c-boron monophosphide, chromium substitutional on boron (CrB), 1 × 10^20 defects per cm^3, each with charge +1 and 2 unpaired electrons, no phonon scattering by free carriers by PBEsol (partly with r²SCAN force constants) + T-matrix and Boltzmann transport (remark: the same calculation in r2SCAN missed its lab check on dopants that give free carriers; leaves out scattering by the defect's spin or reorientation; from a small supercell, whose images affect the defect strongly) -> lattice thermal conductivity at room temperature with a boundary scattering length of 20 nm 24.8 W/m·K, lattice thermal conductivity at room temperature with a boundary scattering length of 100 nm 51.7 W/m·K, lattice thermal conductivity at room temperature with a boundary scattering length of 1000 nm 82.5 W/m·K
surface reaction CH3OH(ads) + O(ads) → CH3O(ads) + OH(ads) on W(110) by RPBE//rev-vdW-DF2 (remark: not checked against measurements) -> reaction energy at infinite separation of the adsorbed species 0.08 eV
fcc Cu bicrystal boundary of Σ3 asymmetric tilt type, (77-5)∥(-1 -1 11), tilt axis [1-10] by PBEsol + Landauer transport (remark: the same calculation in r2SCAN missed its lab check; may depend on the cell's size) -> specific resistance 0.121 fΩ m², mean electron reflectivity 11.9 %, G/A (Landauer) 0.9863 ×10¹⁵ S/m²
the reaction CH3OH* → CH3O* + H* on Mo(110) precovered with 1.7 PhEt per nm², 1.75 nm² cell, PhEt: ethylbenzene by optB88-vdW//rev-vdW-DF2 (remark: the same calculation in rev-vdW-DF2 missed its lab check on clean surfaces' barriers; the search may have missed a lower arrangement of the layer; any barrier to entering the layer is left out) -> ETS relative to the gas-phase reactant -0.49 eV
H-transfer step from adsorbed CH2C(O)CHCC(C)CC to the Ru(10-11) surface, CH2C(O)CHCC(C)CC* → CHC(O)CHCC(C)CC* + H* by harmonic transition-state theory on optB88-vdW//rev-vdW-DF2 (remark: the same calculation in rev-vdW-DF2 missed its lab check on barriers) -> log10 of the rate constant of the forward reaction in s⁻¹ at 200 °C 7.2, log10 of the rate constant of the forward reaction in s⁻¹ at 300 °C 8.2, log10 of the rate constant of the forward reaction in s⁻¹ at 400 °C 9.0, log10 of the reverse rate constant in s⁻¹ at 300 °C, per site at unit coverages 7.3
dissociation of Ta(NH2)Cl2* into Ta(NH)Cl2* and H* on N-terminated ε-TaN(10-11) by optB88-vdW//rev-vdW-DF2 (remark: the same calculation in rev-vdW-DF2 missed its lab check) -> forward barrier Ea,fwd, referenced to the adsorbed reactant 1.00 eV
pristine monoclinic HfO2(-111), recoil ejection of Hf from the surface, outward normal impulse on the hafnium atom, bound to the surface via 6 oxygen neighbors and recessed 0.91 Å from the highest atom, 1.31 nm² simulation cell at 0 K by r²SCAN molecular dynamics (remark: not checked against measurements; may be off, as the trajectory didn't conserve energy well; it probably has to squeeze past another atom; from the kinematics of one elastic head-on hit from behind, so not a sputtering threshold) -> minimum He projectile energy E_min for the threshold recoil 197 eV, minimum Ne projectile energy E_min for the threshold recoil 46.2 eV, minimum Ar projectile energy E_min for the threshold recoil 28.2 eV, minimum Kr projectile energy E_min for the threshold recoil 19.4 eV, minimum Xe projectile energy E_min for the threshold recoil 17.3 eV, min. e-beam energy for threshold recoil 779 keV
amorphous In-Ga-Zn-O (In:Ga:Zn = 2:2:1), O atom (bonded to 2 In, 1 Ga and 1 Zn at 1.88 to 2.36 Å), pristine structure from quench run 2 by DFT-r2SCAN (remark: such values missed their lab check; a learned potential made the glass) -> ¹⁷O QCC (C_Q) -2.53 MHz, asymmetry parameter of the nuclear quadrupole interaction 0.87
Cl–Cd pair (neutral atoms, isolated), lowest electronic state found, relative to the separated-atom limit by scalar-relativistic LDA (remark: not checked against measurements; the basis may hold a barely bound electron too tightly) -> interaction energy at a separation of 0.45 Å 1987.9 eV
the gas-phase dissociative ionization e⁻ + EtSH → C2H5 + SH⁺ + 2 e⁻, parent molecule: ethanethiol by ωB97M-V//ωB97X-D3(BJ) (remark: not checked against measurements) -> thermodynamic threshold energy at 0 K 13.52 eV
amorphous SiO2 with 4.1×10¹⁴ OH/cm², reaction OH* + MeSO3H → O3SMe* + H2O (surface group's replacement), A = 1.45 nm² per surface cell by transition-state theory on rev-vdW-DF2//r²SCAN+rVV10 (remark: not checked against measurements; one patch of a glass that a learned potential made) -> log10 of the rate in s⁻¹ per unoccupied site for gas-phase reactant at 1 Torr crossing the barrier at 200 °C 0.4, log10 of the rate in s⁻¹ per unoccupied site for gas-phase reactant at 1 Torr crossing the barrier at 300 °C 0.1, log10 of the rate in s⁻¹ per unoccupied site for gas-phase reactant at 1 Torr crossing the barrier at 400 °C -0.1, log10(k/s⁻¹) from the adsorbed state at 100 °C -0.3, log10(k/s⁻¹) from the adsorbed state at 200 °C 2.0, log10(k/s⁻¹) from the adsorbed state at 300 °C 3.6
the gas-phase dissociative ionization e⁻ + SiOI → SiO⁺ + I + 2 e⁻ by B2GP-PLYP-D3(BJ)//ωB97X-D3(BJ) (remark: not checked against measurements) -> thermodynamic threshold energy at 0 K 12.19 eV
CHC* → C2* + H* on the Al-terminated Al3Ti(110) surface by harmonic transition-state theory on rev-vdW-DF2 (remark: this method missed its lab check on barriers) -> log10 of the rate constant of the forward reaction in s⁻¹ at 200 °C 2.6, log10 of the rate constant of the forward reaction in s⁻¹ at 300 °C 4.5, log10 of the rate constant of the forward reaction in s⁻¹ at 400 °C 5.9, log10 of the reverse rate constant in s⁻¹ at 300 °C, per site at unit coverages 7.6
conversion of aqueous [Ni(H2O)6]²⁺ to [Ni(CHN4)(H2O)5]⁺ by uptake of CHN4⁻ and loss of H2O, ligand, in any protonation state: tetrazolate by LC-ωPBE-D3(BJ)/SMD//B3LYP-D4 with no outer waters (remark: the same calculation in ωB97M-V/SMD missed its lab check; the method's mean absolute error on like measurements is 8.8 log units) -> log₁₀ K_bind (25 °C) 8.5
cubic Y2O3 (Ia-3), Ni on Y's site, in its lowest form at each charge by DD-r²SCAN (remark: not checked against measurements) -> E(0/1−) - E_VBM 1.75 eV, pressure coefficient of the energy separation from the VBM up to the (0/-1) level 38 meV/GPa, pressure coefficient of the depth of the (0/-1) charge transition level below the conduction band edge -8 meV/GPa
aqueous hydrolysis of the silicon model compound Si(OH)3-SiH3 at the Si-Si bond, no further explicit waters, etchant at 1 mol/L, direct path with no adduct by DLPNO-CCSD(T)/CBS//B3LYP-D4 plus ωB97M-V/SMD solvation (remark: this method missed its lab check) -> ΔG‡ at 25 °C (maximum rise in G from the reactants or any prior minimum) 159.5 kJ mol⁻¹, log10 of the Eyring rate constant per bond (s⁻¹) in pure water at 25 °C -15.2
clean TiN (100) facet, reaction Mo(NMe2)4 → C8H23MoN4* + H* (by C-H scission, on the surface's metal atoms; Mo(NMe2)4 = tetrakis(dimethylamido)molybdenum) at a full inhibitor layer of butanethiol (bound by BuSH → C4H9S* + ½ H2; 5.6 per nm²), A = 1.78 nm², P = 10 Pa by transition-state theory on optB88-vdW//r²SCAN+rVV10 (remark: not checked against measurements; from a constrained structure, not a true saddle; its electronic state is in doubt; the final products' energy is unknown; the reference layer relaxed to a lower form; with estimated vibrations) -> common logarithm of the net per-site reaction rate in s⁻¹ at 150 °C, competition from other reactions ignored -74.2, common logarithm of the net per-site reaction rate in s⁻¹ at 250 °C, competition from other reactions ignored -61.3, common logarithm of the net per-site reaction rate in s⁻¹ at 350 °C, competition from other reactions ignored -52.5
Si(OEt)4 adsorbed on β-Si3N4(0001) with 6.0 F and 6.0 NH per nm², associative (non-dissociative) adsorption at 0.67 nm⁻² by ωB97M-V//r²SCAN+rVV10 (remark: not checked against measurements) -> adsorption energy (negative if bound) -0.91 eV
amorphous In-Ga-Zn-O (In:Ga:Zn = 4:2:3), O atom (of those within 4 Å) whose 1s level changes most at an O vacancy holding one H (charge +1) by HSE06 on r²SCAN geometries (remark: such values missed their lab check; a learned potential made the glass; some sites include a lasting rearrangement of the glass) -> mean abs(C_Q) of ¹⁷O over 18 sites 3.57 MHz, smallest magnitude of C_Q = e²qQ/h for ¹⁷O among 18 sites 1.75 MHz, ¹⁷O C_Q magnitude (max of 18 sites) 6.68 MHz, standard deviation (1σ) of the magnitude of the ¹⁷O quadrupolar coupling constant C_Q over 18 sites 1.57 MHz
amorphous Al2O3 with 7.2 OH per 100 Å² of surface, trimethylgallium adsorbed, A = 1.11 nm² per cell by r²SCAN+rVV10 (remark: includes a surface proton's move; one patch of a glass that a learned potential made; the slab has a lower form) -> change in the surface-normal dipole moment per cell on adsorption, positive if its positive end is on the vacuum side -0.33 e Å, ZPE correction to E_ads 0.10 eV, molar entropy of adsorption (harmonic) at 250 °C and 1 bar -196 J/(mol K)
O interstitial defect in amorphous InGaZnO4, cooling rate = 270 K/ps, at a site where it rests at charge 0 as a peroxide ion, with O bonded to Ga at 1.98 Å, Ga at 2.12 Å, and O bonded to In at 2.09 Å, In at 2.22 Å by DFT-r2SCAN (remark: a learned potential made the glass; not checked against measurements, and a related check on crystals missed; the RPA puts such levels lower in energy; one site in one model) -> E_CBM - E(0/2−) 1.09 eV
Si at the Σ7 (321) symmetric tilt boundary with a [-111] tilt axis in fcc rhodium, occupying Rh lattice sites, 3.7 solutes per nm² by LAK + Landauer transport (remark: the same calculation in r2SCAN missed its lab check on pure metals' clean boundaries; the solute changed the boundary's structure; may not be converged) -> RA_doped − RA_clean -0.049 fΩ m², specific resistance 0.446 fΩ m², mean electron reflectivity 50.9 %, G/A (Landauer) 1.142 ×10¹⁵ S/m²
elementary step CH2CCH* → CHCCH* + H* on the Si-terminated (011) surface of PtSi (axes b < a < c) by optB88-vdW//rev-vdW-DF2 (remark: not checked against measurements) -> reaction energy at infinite separation of the adsorbed species -0.44 eV
cubic Al1 Ir1 (Pm-3m) by DFT-r2SCAN (remark: not checked against measurements) -> bulk ballistic G/A along [10-1] (T = 300 K) 0.306 ×10¹⁵ S/m²